First-principles data

pristine p(2×2)-reconstructed Si(100) with buckled dimers, surface Si atom (bonded to 3 Si, and to Cl of the adsorbate; 0.3 Å below the adsorbate-free surface's top heavy atom) beside reacted ClF3 (split into Cl (on Si) and 3 × F (on Si)), coverage 0.85 × 10¹⁴ cm⁻² | PBEsol ΔSCF on r2SCAN+rVV10 geometries (remark: other products may be lower) | core-level Si 2p3/2 binding energy (from the vacuum level of the adsorbate-free surface, calibrated to one measured line) 105.09 eV | core-level Si 2p3/2 binding-energy shift (relative to the substrate's own line) 0.75 eV